BEEF-vdW on rescaled rev-vdW-DF2 geometries predicts that As substituting for one Si atom at a depth of 1.9 Å in Si-terminated TaSi2(10-12) (remark: the same calculation in rev-vdW-DF2 missed its lab check on pure metals) has an E_subst for As replacing Si, with μ(As) = E(AsH3, gas) − (3/2)E(H2, gas) and μ(Si) = E(solid Si) per atom of -0.26 eV and a segregation energy ΔE_seg referenced to a like site 4.2 Å beneath the surface (negative values favour this site) of -0.14 eV.

RPBE on rescaled rev-vdW-DF2 geometries gives phosphorus replacing one silicon atom 2.3 Å beneath the tetragonal MoSi2(110) surface terminated by molybdenum and silicon (remark: the same calculation in rev-vdW-DF2 missed its lab check on pure metals) an E_subst for P replacing Si, with μ(P) = E(PH3, gas) − (3/2)E(H2, gas) and μ(Si) = E(solid Si) per atom of 0.23 eV and a segregation energy ΔE_seg referenced to a like site 4.5 Å beneath the surface (negative values favour this site) of -0.10 eV.

r2SCAN+rVV10 on rescaled rev-vdW-DF2 geometries predicts that N in place of one Si atom 0.3 Å below the Si-terminated C49-TiSi2(021) surface (axes a < c < b, N relaxes off the site) (remark: the same calculation in rev-vdW-DF2 missed its lab check on pure metals; the real surface would probably be partly covered by its own adatoms) has an E_subst for N replacing Si, with μ(N) = E(NH3, gas) − (3/2)E(H2, gas) and μ(Si) = E(solid Si) per atom of 0.48 eV and a segregation energy ΔE_seg referenced to a like site 5.1 Å beneath the surface (negative values favour this site) of -2.51 eV.

RPBE on r2SCAN geometries gives Na substituted at the W position in non-crystalline W2N (unweighted average over sites) (remark: not checked against measurements; a learned potential made the glass) a formation energy of the substitutional atom, bulk Na and W references of 2.48 eV.

rev-vdW-DF2 gives F in place of one Si atom 3.2 Å below the Si-terminated Mo3Si(110) surface (remark: this method missed its lab check on pure metals) an incorporation energy of F in place of Si (F supplied by gaseous HF minus ½ H2, displaced atom going to crystalline Si) of 4.76 eV.

RPBE on r2SCAN geometries predicts that La substituted at the Ti position in non-crystalline TiN (unweighted average over sites) (remark: not checked against measurements; a learned potential made the glass) has a formation energy of the substitutional atom, bulk La and Ti references of 1.61 eV.

RPBE on rescaled rev-vdW-DF2 geometries gives one Cl atom filling a single Ni vacancy 0.5 Å beneath the Ni/Si-terminated (111) facet of NiSi (lattice constants ordered b < a < c, chlorine displaced from the site upon relaxation) (remark: the same calculation in rev-vdW-DF2 missed its lab check on pure metals; metastable, as the impurity lies lower away from the site) a substitutional defect formation energy E_f (Cl source: gaseous HCl − ½ H2, Ni sink: ferromagnetic solid Ni) of 0.92 eV.

rev-vdW-DF2 gives substitutional In at the Ni site 3.8 Å below the Si-terminated NiSi2(111) surface (remark: this method missed its lab check on pure metals; metastable, as a structure with a displaced host atom lies over 1 eV lower) a substitution energy of In for Ni (In referenced to gas-phase InH3 minus 3/2 H2, Ni to ferromagnetic bulk Ni) of 2.70 eV.

RPBE on rescaled rev-vdW-DF2 geometries gives one Ti atom filling a monovacancy 2.1 Å beneath the Cu(111) surface (remark: the same calculation in rev-vdW-DF2 missed its lab check on pure metals) a Ti_Cu defect formation energy with chemical potentials from solid Ti and solid Cu of 0.21 eV and a segregation energy ΔE_seg referenced to a like site 4.1 Å beneath the surface (negative values favour this site) of 0.04 eV.

rev-vdW-DF2 gives Al_Si in WSi2(112) (tetragonal phase, Si termination, depth 2.5 Å) (remark: this method missed its lab check on pure metals) an Al_Si defect formation energy with chemical potentials from solid Al and solid Si of 0.19 eV and a segregation energy ΔE_seg referenced to a like site 4.4 Å beneath the surface (negative values favour this site) of 0.01 eV.

rev-vdW-DF2 predicts that Ni-terminated δ-Ni2Si(100) with Al substituted for one first-layer Ni atom (cell edges b₀ < a₀ < c₀) (remark: this method missed its lab check on pure metals; the clean slab may be magnetic) has an Al_Ni defect formation energy (μ_Al from solid Al, μ_Ni from ferromagnetic bulk Ni) of -0.31 eV.

r2SCAN+rVV10 on rescaled rev-vdW-DF2 geometries gives F in place of one Mo atom 2.1 Å below the Mo(110) surface (F relaxes off the site) (remark: the same calculation in rev-vdW-DF2 missed its lab check on pure metals; metastable, as the impurity lies over 1 eV lower away from the site) an incorporation energy of F in place of Mo (F supplied by gaseous HF minus ½ H2, displaced atom going to crystalline Mo) of 3.72 eV and a segregation energy ΔE_seg referenced to a like site 4.4 Å beneath the surface (negative values favour this site) of -0.04 eV.

rev-vdW-DF2 predicts that one Nb atom filling a single Al vacancy 4.4 Å beneath the Al/Ir-terminated (110) facet of IrAl (remark: this method missed its lab check on pure metals) has a Nb_Al defect formation energy with chemical potentials from solid Nb and solid Al of 1.60 eV.

rev-vdW-DF2 gives O in place of one Sc atom 2.6 Å below the Sc-terminated ScSi(010) surface (axes c < a < b, O relaxes off the site) (remark: this method missed its lab check on pure metals) an E_f(O_Sc) referenced to H2O(g) − H2(g) and solid Sc of 2.04 eV and a segregation energy ΔE_seg referenced to a like site 4.8 Å beneath the surface (negative values favour this site) of -0.16 eV.

rev-vdW-DF2 gives one O atom filling a monovacancy 0.7 Å beneath the Ru(10-10) surface (O does not stay on-site when relaxed) (remark: this method missed its lab check on pure metals; metastable, as the impurity lies lower away from the site) an E_f(O_Ru) referenced to H2O(g) − H2(g) and solid Ru of 1.21 eV and a segregation energy ΔE_seg referenced to a like site 4.6 Å beneath the surface (negative values favour this site) of -2.50 eV.

r2SCAN+rVV10 on rescaled rev-vdW-DF2 geometries predicts that one Ga atom filling a single Co vacancy 0.9 Å beneath the Co/Si-terminated (100) facet of CoSi (Ga does not stay on-site when relaxed) (remark: the same calculation in rev-vdW-DF2 missed its lab check on pure metals; the slab may have a lower magnetic state; the clean slab may be magnetic) has a substitution energy of Ga for Co (Ga referenced to gas-phase GaH3 minus 3/2 H2, Co to ferromagnetic bulk Co) of -0.95 eV.